CdZnSeTe (P3m1), +0.8% uniaxial strain along [11-20] by SevenNet-0 (machine-learned potential) => softest optical mode frequency at q = 0 (negative if unstable) 39.66 cm⁻¹